GeSbAsO6 in P312 / DFT-HSE06 / net magnetic moment: 0.00 μB/atom
Rb2SnO2 in P2_1/m / DFT-r2SCAN / density: 4.14 g/cm³ / energy above competing phases: 33 meV/atom / cohesive energy: 3.55 eV/atom
α-BiNbO4 / DFT-r2SCAN / net magnetic moment: 0.00 μB/atom
In(SH)S in Pmn2_1 / DD-RSH-CAM with spin-orbit coupling / computed excess of the least direct gap over the band gap by DD-RSH-CAM: 0.06 eV
Zn4InGaO7 in P6_3/mmc / r2SCAN+rVV10 / volume: 11.7 Å³/atom
antiperovskite Sr3SbN, temperature: 300 / Boltzmann equation in PET-MAD, on a structure that the potential relaxed and DFT didn't / mean lattice thermal conductivity at 300 K by the Boltzmann equation in a learned potential: 2.51 W/(m K) / lattice thermal conductivity in its best direction at 300 K by the Boltzmann equation in a learned potential: 2.51 W/(m K) / lattice thermal conductivity in its worst direction at 300 K by the Boltzmann equation in a learned potential: 2.51 W/(m K) / ratio of the best direction's lattice thermal conductivity to the worst's at 300 K by the Boltzmann equation in a learned potential: 1.00 / mean lattice thermal conductivity with one isotope of each element at 300 K by the Boltzmann equation in a learned potential: 2.52 W/(m K) / mean width of the phonons, as a share of their frequency, at 300 K by the Boltzmann equation in a learned potential: 3.9 %
AcNi4Ge in P-6m2 / DFT-r2SCAN / density: 9.61 g/cm³ / energy above competing phases: 39 meV/atom / cohesive energy: 4.65 eV/atom / states at Fermi level: 0.45 per eV per atom
Rb2(NO2)Br in Cm / r2SCAN+rVV10 / formation energy: -1.32 eV/atom
NaLi2Sb in Pmm2 / DFT-r2SCAN / formation energy: -0.65 eV/atom
Cu3VTe3Se in R3m / DFT-r2SCAN / density: 5.90 g/cm³ / energy above competing phases: 2 meV/atom / cohesive energy: 3.58 eV/atom
Y2Be2SiO7 in P-421m / DFT-r2SCAN / computed band gap: 5.91 eV
LaPtP in P6_3/mmc / optB86b-vdW / formation energy: -1.42 eV/atom